{"compound": "Sr2CdAl7", "space_group": "#115", "method": "MACE-MPA-0 (machine-learned potential)", "energy of formation [eV/atom]": -0.22}
{"compound": "Ta4Ga3Al", "space_group": "#25", "method": "DFT-HSE06", "volume [Å³/atom]": 16.3}